Compound; Symmetry; Theory; Remark; Highest phonon wavenumber at q = 0 (without LO–TO splitting) [cm-1]
Pd7Tl; Fm-3m; PET-MAD-S 1.6 (machine-learned potential); without LO-TO splitting; 206
In4S3Zn; P2/c; PET-OMAD-S (machine-learned potential); without LO-TO splitting; 204